Formula & Case & Functional & Result \\
\hline
alpha-cristobalite SiO$_{2}$ (101) surface carrying 4.9 × 10¹⁴ single silanols/cm² & band of the O-H stretch of OH bonded to Si (2 modes per cell) at the reacting site before the step O-H* + SiMe2(NMe2)2 → O-SiMe2(NMe2)* + HNMe2, 1.6 nm² per periodic cell & r²SCAN+rVV10 & mean bond distance of the stretching bonds 0.964 angstrom; bond-parallel Cartesian force constant k$_{∥}$ between the two bonded atoms 48.9 eV/Å² \\
otherwise H-covered Si(110) & band of the Si-H stretch of SiH3 bonded to Ge (one mode per cell) at the reacting site before the step SiH3* → SiH* + H2(g) (at two bonded surface atoms (Ge-SiH3 and Ge-H)), 1.3 nm² cell & rev-vdW-DF2 & mean bond distance of the stretching bonds 1.491 angstrom \\